Simulation summary

Calculations on Y2MgCo2 (C2/c, no. 15) with r2SCAN meta-GGA yield an elastic constant C11 of 88.3 GPa, an elastic constant C12 of 30.8 GPa, an elastic constant C13 of 41.9 GPa, an elastic constant C22 of 86.2 GPa, an elastic constant C23 of 50.6 GPa and an elastic constant C33 of 111 GPa.